1. Sr2DyCu2GaO7 (No. 46): r2SCAN mean combined spin moment of each Cu atom and the polarization it induces 0.63 μB